DFT results

NiSi$_{3}$P$_{4}$ (space group No. 215); an optimally tuned hybrid (PBE-based); calculated excess of the least direct gap over the band gap, by the optimally tuned hybrid: 0.25 eV; tuned share of exact exchange at short range: 5.7 %; spread of the Wannier function that it's tuned on: 2.14 Å²
Nb$_{2}$CaSr$_{3}$O$_{9}$ (space group No. 165); an optimally tuned hybrid (PBE-based, with a spin-orbit correction); calculated excess of the least direct gap over the band gap, by the optimally tuned hybrid: 0.17 eV
CsMoO$_{6}$I (space group No. 33); an optimally tuned hybrid (PBE-based, with a spin-orbit correction); calculated excess of the least direct gap over the band gap, by the optimally tuned hybrid: 0.00 eV
BiSeBr (space group No. 156); an optimally tuned hybrid (PBE-based, with a spin-orbit correction); calculated excess of the least direct gap over the band gap, by the optimally tuned hybrid: 0.03 eV
KB5C (space group P4mm); an optimally tuned hybrid (PBE-based); calculated excess of the least direct gap over the band gap, by the optimally tuned hybrid: 0.10 eV; tuned share of exact exchange at short range: 26.5 %; spread of the Wannier function that it's tuned on: 2.02 Å²
spinel Rh$_{2}$CdO$_{4}$; an optimally tuned hybrid (PBE-based, with a spin-orbit correction); calculated excess of the least direct gap over the band gap, by the optimally tuned hybrid: 0.00 eV
Ca2HfO4 (space group Pbam); an optimally tuned hybrid (PBE-based, with a spin-orbit correction); calculated excess of the least direct gap over the band gap, by the optimally tuned hybrid: 0.00 eV
KInCl4 (space group I41/a); an optimally tuned hybrid (PBE-based, with a spin-orbit correction); calculated excess of the least direct gap over the band gap, by the optimally tuned hybrid: 0.00 eV